Computed values

Formula & Space group & System & Theory & Remark & Result \\
\hline
MgCd2Be2Te5 & I-4m2 & - & DFT (r2SCAN) & doubtful: two programs disagree under PBEsol & optical anisotropy Δn (n$_e$ − n$_o$) 0.018 \\
ordered RbBr$_{0.75}$I$_{0.25}$ & Cmmm, orthorhombic & - & DFT (r2SCAN) & - & V/N 44 Å^3/atom \\
SnSi5 & I-4m2 & - & GFN1-xTB (tight binding) & without LO-TO splitting & highest optical phonon frequency at Γ 455 cm⁻¹ \\
Ag$_3$AuSeTe & Cm, monoclinic & - & M06-SX & doubtful: it includes the strain energy of another functional's geometry & mixing energy relative to Ag$_4$TeSe and Au$_4$TeSe in the P4mm structure -15.87 meV per atom \\
BiK$_2$LaSe$_4$ & P2/m, monoclinic & - & DFT (r2SCAN) & - & mean interatomic distance between potassium and its 6 nearest neighbouring atoms 3.336 angstrom \\
Mg2Sc2S2Se3 & P-3m1 & on the lattice of Mg2Ga2S2Se3 & DFT (LDA) & - & calculated band gap 1.0 eV \\
ordered In$_{0.75}$Ga$_{0.25}$ & I4/mmm, tetragonal & - & optB88-vdW & - & V/N 27 Å^3/atom \\
GaKSSe & R3m, rhombohedral & - & rVV10 & - & V/N 24 Å^3/atom \\